{"compound": "Gd2Si2O7", "space_group": "P21/c", "method": "DFT-r2SCAN", "highest phonon frequency [cm-1]": 1050, "highest longitudinal phonon frequency at gamma [cm-1]": 1050, "mean phonon frequency [cm-1]": 444, "Debye temperature of the mean phonon frequency [K]": 852, "widest phonon gap [cm-1]": 143, "zero point energy [meV/atom]": 82.6}